{"compound": "SrAuBiSe₃ (110)", "space_group": "P2₁/m", "system": "10.8 Å film", "method": "DFT (r2SCAN)", "ionization potential (IP) [eV]": 4.91}